Calculated properties

At the r²SCAN+rVV10 level, the band of the bend of OH bonded to Hf and two Zr (the higher in wavenumber of 2 such; one mode per cell) at the reacting site before the step O-H* + O-HfCl3* → (O)2HfCl2* + HCl (earlier: HfCl4 binds at O-H and loses Cl as HCl) on hydroxylated monoclinic ZrO2(-111) (bridging OH density 4.5 nm⁻²) (1.3 nm² per periodic cell) (remark: not checked against measurements) shows an infrared intensity I⊥ (per cell, field perpendicular to the surface plane) of 39 km/mol.
According to r²SCAN on r²SCAN+rVV10 geometries, the reaction Si-O + HBr → Si-Br + H-O of one molecule with one Si-O bond in amorphous SiO2 of ordinary density, built by bond switching (at one 1.6 Å bond picked as typical, with the attacked Si bonded to 4 O, and the leaving O to 2 Si at an angle of 147° to the bond) (remark: the same calculation in r2SCAN+rVV10 missed its lab check on reaction energies; the glass is a bond-switching model; the attacked bond doesn't fully break) has a ΔEr with respect to the isolated gas molecule and the empty glass host (exothermic if < 0) of 1.86 eV.
At the rev-vdW-DF2 level, the reaction HCOOH* → COOH* + H* on Ir(111) precovered with 1.9 hfac per nm² (1.61 nm² cell, hfac: hexafluoroacetylacetonate) (remark: this method missed its lab check on clean surfaces' barriers) shows an energy barrier for the surface reaction from the adsorbed initial state of 0.69 eV and an Ea,rev (from separately adsorbed products) of 1.22 eV.
According to HSE06-D3(BJ)//r²SCAN+rVV10, the reaction O-H* + Ge(OEt)4 → O-Ge(OEt)3* + EtOH (first ligand exchange) on hydroxylated α-Al2O3(0001), with 15.3 bridging OH per nm² (1.37 nm² cell) (remark: r2SCAN+rVV10 missed its lab check on barriers) has a forward barrier from the adsorbed state of 0.39 eV, a relative energy of the TS (separated reactants = 0) of -0.90 eV, a reverse activation barrier Ea,r with respect to the adsorbed products of 0.83 eV and an overall energy barrier including desorption (largest rise from any state to a subsequent one) of 0.82 eV.
At the TASK on r²SCAN geometries level, Zn2SnO4 (P4122) with H on 1.56% of the O sites (7.7×10²⁰ cm⁻³) (periodic array of neutral dopants, site beside 3 Zn and 1 Sn, at the undoped r2SCAN lattice, site symmetry 1, no spin-orbit coupling) (remark: the same calculation in HSE06 missed its lab check) shows a conductivity effective mass along c (pristine host, rigid-band model, same electron density) of 0.421 m_e and a free-carrier optical mass for light polarized perpendicular to c (rigid-band host, equal electron concentration) of 0.414 m_e.
At the LAK on r²SCAN geometries level, AlSb (F-43m) with Mg on 1.56% of the Al sites (2.7×10²⁰ cm⁻³) (periodic array of neutral dopants, at the undoped r2SCAN+rVV10 lattice, no spin-orbit coupling) (remark: not checked against measurements) shows a VBM shift upon doping, with host-core alignment of 0.048 eV, a valence-band-edge spectral weight after doping of 94 %, a projection of the VBM state onto Mg of 0.4 %, a CBM energy of the doped crystal relative to the pristine CBM, after alignment at the host cores of 0.023 eV, a band-unfolding weight of the CBM state of 99 % and a CBM weight on Mg of 0.1 %.
According to r2SCAN, fluorine trapped by the hafnium vacancy in hafnium monocarbide (HfC) (Fm-3m, cubic) (F adjacent to 5 Hf and 1 C, with off-site displacement of host C) (remark: not checked against measurements; the lone vacancy reconstructs, with host C displaced off the lattice sites) has an interstitial F–vacancy binding energy without zero-point correction (positive = attractive) of 5.65 eV and an interstitial F–vacancy binding energy including zero-point energy (positive = attractive) of 5.66 eV.
According to r2SCAN, CdTe (F-43m) with N on 1.56% of the Te sites (2.3×10²⁰ cm⁻³) (periodic array of neutral dopants, at the undoped r2SCAN+rVV10 lattice, no spin-orbit coupling) (remark: the same calculation in HSE06 missed its lab check) has a calculated shift in band-gap energy when the undoped host is given as many holes, balanced by a uniform negative background charge of 0.007 eV, a blue shift of the absorption edge of the undoped host at the same hole concentration in jellium of 0.168 eV, an optical mass of the pristine host at the same hole density with compensating jellium of 0.601 m_e and an unscreened plasma frequency ħω_p (undoped host, same hole density, compensating jellium) of 0.720 eV.
According to PBEsol, polar o-Hf0.5Zr0.5O2 with 12.5% of the cations replaced by Ce ((111) thin film, in-plane biaxial strain +2%, one Hf14Zr14Ce4O64 quasirandom supercell, homogeneous ferroelectric switching along the Pbcm path in which O²⁻ penetrates the cation planes) (remark: not checked against measurements) has an energy barrier for polarization reversal of 159.4 meV per formula unit, an energy difference between the reversed and initial states at fixed dopant positions of -7.3 meV per formula unit and a ferroelectric polarization Ps along c, half of the total reversal 2P_s of 74.6 μC cm⁻².
At the PBEsol level, Zr at the coincidence-site interface joining Mo(110) to TiN(001) (area per solute 0.84 nm², supercell with 12:10 surface cells, rotation angle 26.2°, in-plane strains in TiN of -1.9% and -4.1%) (remark: the same calculation in r2SCAN missed its lab check; an idealized interface, with no sites tried inside the TiN; the fracture surfaces are metastable) shows a Rice-Wang embrittlement energy per solute atom, signed negative for embrittlers and positive for cohesion enhancers, solute ending up on the Mo fracture surface of -0.39 eV.
According to RPBE//r²SCAN+rVV10, the reaction PdH* + Cl* + H2(g) → PdH2* + HCl(g) at a top Pd atom (originally bonded to 4 Cl) on (110) surface of α-PdCl2 (1.55 nm² slab cell) (remark: not checked against measurements; a state may be metastable) has a reaction energy of ligand uptake of 0.32 eV.
At the r²SCAN + T-matrix and Boltzmann transport level, C-site vanadium in β-silicon carbide (Q = +1 e, N_unpaired = 2, V shifted off the lattice site (quasi-interstitial with adjacent vacancy), free-carrier scattering omitted, N_defect = 1 x 10^20 cm^-3) (remark: this method missed its lab check on dopants that give free carriers; the defect's scattering is probably a little low; leaves out scattering by the defect's spin or reorientation; may not be converged in the phonon mesh) shows a phonon thermal conductivity at room temperature with defect-induced force-constant changes but no mass difference of 180 W m-1 K-1.
At the PBEsol level, substitutional K at the Σ7 (321)[-111] symmetric tilt grain boundary in fcc Au (areal density of 1 K per 0.32 nm² of interface, extension normal to the interface at 0 K, in-plane cell vectors frozen, 44-site bicrystal, minimum width 5.1 Å, interfaces 12 Å apart, strain relative to the K-free bicrystal length, tensile stress positive) (remark: a rearranged structure's, as it has already given way in part) shows a normal stress σn (ε = 6.75%) of 2.1 GPa, a normal stress σn (ε = 7.5%) of 2.0 GPa, a normal stress σn (ε = 15%) of 3.6 GPa, a normal stress σn (ε = 18%) of 5.8 GPa and a normal stress σn (ε = 21%) of 7.7 GPa.
According to RPBE on rescaled r²SCAN geometries, the P–vacancy complex in titanium (Ti) (P6_3/mmc, hexagonal) (equilibrated vacancies, P_PH3 = P_H2 = 1 bar, provided no compound phase forms) (remark: not checked against measurements; beyond the dilute limit, so only a formal value) has a log₁₀ ceq (dissolved P atoms per host atom, T = 100 °C) of 21.3, a log₁₀ ceq (dissolved P atoms per host atom, T = 400 °C) of 12.4 and a log₁₀ ceq (dissolved P atoms per host atom, T = 800 °C) of 8.4.
According to optB88-vdW//rev-vdW-DF2, the CH3CHO* → CH3CO* + H* step on the (001) face of Al/Cu-terminated η2-CuAl, indexed with b < c < a (remark: the same calculation in rev-vdW-DF2 missed its lab check) has an energy barrier for the surface reaction from the adsorbed initial state of 0.67 eV and a transition-state energy relative to the gas-phase reactant of -1.43 eV.
At the r²SCAN ΔSCF on r²SCAN+rVV10 geometries level, a C atom (bonded to 2 H, O and C) of intact adsorbed EtOH on chlorinated rutile TiO2(110), with 2.6 terminal Cl and 2.6 bridging Cl per nm² (adsorbed at an areal density of 0.87/nm²) (remark: its lab check passed, but had no case like this) shows a binding energy Eb of the carbon 1s level with respect to the vacuum level of the surface without adsorbates (calibrated to one measured line) of 292.57 eV.
According to r²SCAN+rVV10, the reaction OH* + HCOOH → O2CH* + H2O (surface group's replacement) on monoclinic HfO2(-111) bearing 2.3 terminal OH and 2.3 bridging OH per nm² (hydroxylated) (A_cell = 1.31 nm²) has an E_HOMO − E_vac of the slab before the reaction step of -7.02 eV, an E_LUMO of the slab vs. vacuum (before the step) of -2.18 eV, a vacuum-referenced highest occupied level of the reacted slab once any volatile product has desorbed of -6.74 eV and an E_LUMO of the reacted slab vs. vacuum (any gas-phase product removed) of -1.98 eV.
According to r²SCAN molecular dynamics, one impact of a neutral 25 eV Xe atom on slab of Si0.5Ge0.5(100)-(2×1) with one Cl at each end of every surface dimer (incident at 0° to the surface normal, trajectory 0.53 Å from Cl (height 2.0 Å above the top) and 1.22 Å from a top-level Ge, 0 K slab, depth zero at the host's highest atom and increasing inward) (remark: one trajectory, not a mean) has an E_kin,slab(t = 1.3 fs) of 0.00 eV, an E_kin,slab(t = 11.6 fs) of 0.00 eV, an E_kin,slab(t = 22.3 fs) of 0.01 eV, an E_kin,slab(t = 33.4 fs) of 0.37 eV, an E_kin,slab(t = 46.2 fs) of 4.26 eV and an E_kin,slab(t = 67.8 fs) of 14.37 eV.
According to rev-vdW-DF2, the adjacent Nb_Mo–C_S complex in free-standing monolayer 2H-MoS2 (remark: such values missed their lab check) has a donor level (+1/0) above Ev of -0.16 eV, a donor level (+1/0) below Ec of 1.89 eV, a vacuum-referenced (+1/0) charge transition level of -6.32 eV, an acceptor level (0/−1) above Ev of 0.65 eV, an acceptor level (0/−1) below Ec of 1.08 eV and a vacuum-referenced (0/-1) charge transition level of -5.51 eV.
At the HSE06 level, a silicon dangling bond back-bonded to three silicon atoms near the interface of SiO2 with Si(001) (model #3) (0.8 Å into the Si from interface 2, total charge 0, reaction: Si• + H2O → Si-OH + H) (remark: one path at one site in one model; the bonds that change differ from those named; the released atom ends up bonded, not free; the reactants have a lower arrangement; not checked against measurements) shows a forward activation energy of 0.97 eV.
According to RPBE//rev-vdW-DF2, the dissociation of adsorbed SiHCl3 into adsorbed SiCl3 and H on Ni/Si-terminated NiSi(111) with 6.9 preadsorbed Cl atoms per nm² (slab cell with a surface area of 1.16 nm²) (remark: the barrier may be too high, as the path starts above the reactants' lowest state; the layer rearranges into a higher form than its reference, and a lower one may exist) has a transition-state energy relative to the gas-phase reactant of 2.19 eV.
According to r2SCAN, a Ga atom (bonded to 4 O; 3.23 Å from the defect) at an O vacancy holding one H (charge -1; as H on metal; the missing O was bonded to 2 Ga and 1 Zn; nearest metals Ga at 1.4 Å, Ga at 1.8 Å, Zn at 2.8 Å, Ga at 3.2 Å and Ga at 3.3 Å) in non-crystalline Ga-Zn oxide of metal composition Ga:Zn = 5:1 (remark: not checked against measurements; a learned potential made the glass; metals trap two of the electrons; without the cell's charged background, about 0.2 eV higher per unit of positive charge; with the core hole its sign may differ) has a Ga 1s binding energy shift without final-state effects, relative to the Ga average in the defect-free film of 0.18 eV and a change in the atom's initial-state Ga 1s binding energy on introducing the defect of 0.05 eV.
According to r2SCAN, an In atom (bonded to 6 O; to 5 O without the defect; 3.36 Å from the defect) at interstitial H (charge +1; as a hydroxyl; nearest metals Zn at 2.4 Å, In at 2.6 Å, In at 2.8 Å, In at 2.8 Å and In at 3.4 Å) in non-crystalline In-Zn oxide of metal composition In:Zn = 2:1 (remark: not checked against measurements; a learned potential made the glass; includes a lasting rearrangement of the glass; without the cell's charged background, about 0.2 eV higher per unit of positive charge; with the core hole its sign may differ) has an In 1s binding energy shift without final-state effects, relative to the In average in the defect-free film of -0.14 eV and a change in the atom's initial-state In 1s binding energy on introducing the defect of 0.12 eV.
At the r²SCAN+rVV10 level, antipolar orthorhombic Pbca HfO2 with a cerium cation fraction of 6.25% (in-plane lattice fixed to the polar phase's (001) plane at +1% biaxial strain, most stable orientation of this phase, one Hf30Ce2O64 special quasirandom structure) shows a Q_Bader(Ce), mean of 2.41 e, a Q_Bader(Hf), mean of 2.73 e and a Q_Bader(O), mean of -1.36 e.
At the HISS + one-dimensional multiphonon theory with HSE06 coupling level, a substitutional B dopant complexed with a substitutional Al dopant in diamond cubic silicon (overall spin moment 1 μB when the defect charge is -1, 0 μB when it is -2) (remark: the pair isn't bound at some charges; other routes probably dominate; such values missed their lab check badly, and real capture can be far faster) shows an electron-capture cross section of the -1 charge state at room temperature, direct multiphonon process of 8e-20 cm².
According to r2SCAN, BTO (BaTiO3) (P4mm, tetragonal) (tetragonal perovskite, pulled along [101] with every other stress component zero) (remark: in r2SCAN the structure is unstable, or nearly so, even before it's strained) has a [010] lateral strain at a longitudinal tensile strain of 10% of -4.0 % and a [010] lateral strain at a longitudinal tensile strain of 12.5% of -5.0 %.
According to r2SCAN, a Ga atom (bonded to 4 O at 1.83 to 1.87 Å) in non-crystalline In-Ga oxide of metal composition In:Ga = 1:2 (defect-free, melt-quenched sample 8) (remark: such values missed their lab check; a learned potential made the glass) has a ⁷¹Ga quadrupolar coupling constant C_Q of -12.1 MHz and an EFG asymmetry parameter η of 0.54.
At the DD-r²SCAN level, a F interstitial complexed with Ga-site Sn in IGZO (InGaZnO4) (P2/m, monoclinic) (no cation disorder, net spin moment per supercell 1 μB in charge state +1 and 0 μB in charge state 0) (remark: from an extrapolated curve; such values missed their lab check) shows a relaxation energy in charge state +1, from the equilibrium geometry of charge state 0 of 1.39 eV.
According to RPBE, one adsorbed Al atom at an A-type step (square microfacet) of Al(111) with an alternating Al–Mg step edge (remark: the same calculation in r2SCAN+rVV10 missed its lab check on barriers; the adatom is metastable, as it's lower once it enters or rearranges the surface; the added element's arrangement is assumed) has an activation energy for adatom hopping on the upper terrace of 0.091 eV, an energy barrier for hops parallel to the step, at its lower edge of 0.283 eV, a descent saddle-point energy for the hop mechanism, relative to the upper-edge adsorption site of 0.662 eV, an ESB for a descending hop (descent transition state relative to terrace transition state) of 0.537 eV, a downhill exchange barrier at the step, from the upper edge of 0.113 eV and a step-edge (Ehrlich–Schwoebel) barrier for interlayer exchange, descent saddle minus terrace saddle of -0.012 eV.
At the r2SCAN level, CoAl (Pm-3m) (in compression along [100], other stresses relaxed) (remark: run without spin, though a magnetic state lies lower at the highest stress) shows an effective elastic modulus of the slowest sound wave at a compressive strain of 4% of 56.5 GPa and an effective elastic modulus of the slowest sound wave at a compressive strain of 6% of 24.1 GPa.
At the RPBE on r²SCAN geometries level, C-site Rh in zirconium monocarbide (ZrC) (Fm-3m, cubic) (rich limits from the elemental reference phases or the onset of spontaneous vacancy formation, neglecting secondary compound phases) (remark: not checked against measurements) shows a Rh impurity formation energy in the Zr-rich limit, referenced to bulk Rh of 3.33 eV and a Rh impurity formation energy in the C-rich limit, referenced to bulk Rh of 4.20 eV.
According to one-shot HSE06 on r²SCAN+rVV10 orbitals and geometries, a free-standing (101) film of 6 cation layers cut from anatase (I41/amd) TiO2 (2×1 cell, bare, doped with 2 Dy for Ti and 1 O vacancy per 39 Å² cell, dopants in the outermost cation layer) (remark: not checked against measurements; one-shot gaps come out too wide in this compound; the k-mesh can miss a band edge; 4f levels left out) has an EEA at the dopant-side face of 3.01 eV, an EA (far face) of 4.24 eV and a calculated energy gap (counting any surface states) of 4.2 eV.